Computed values

cubic Si in Fd3̄m, Ni on an interstitial site at the Frank sessile partial dislocation of interstitial type, Burgers vector 1/3⟨111⟩, line along ⟨110⟩, fault plane (111), core structure: 5/7 ring, with every atom fourfold, one defect per 15.4 Å of line by r2SCAN => nearest-neighbor distance of Ni at the dislocation core, charge state 0 2.21 Å, net atomic charge of Ni at the dislocation core from Löwdin population analysis, charge state 0 0.53 e, distance r from the core center, most stable site, charge state 0 1.8 Å, excess Voronoi cell volume in the defect-free core at its preferred segregation site (charge state 0) 0.0 %